Calculated properties

r²SCAN+D3(BJ) run on C10H16N2O2 (P-1), at 1 GPa (remark: doubtful) finished: directional harmonic mean hole mass ⟨1/m_h*⟩⁻¹ = 3.847 m₀
r2SCAN run on CoCuSn (I4mm), P = 8 GPa finished: theoretical band gap = 0.00 eV
PBEsol run on Au5Ni4 (C2/m), collinear AFM, moments changing sign from one (010) plane to the next finished: largest atomic spin magnetic moment = 0.000 μ_B, ΔE relative to the ferromagnetic (FM) start = 3.02 meV per Ni atom
HSE12s run on MoNbV2C3 (R3m) finished: average volume per atom = 10.5 Å3/atom